compound & space group & theory & p-type doping limit above the VBM [eV] & depth of the n-type pinning level below the bottom of the conduction band [eV] & max(n-type doping limit below CBM, p-type doping limit above VBM) [eV] \\
\hline
Mg3Se2S & P-3m1 & the study of doping limits (r2SCAN+rVV10, against HSE06's band edges) & -0.15 & -0.14 & -0.14 \\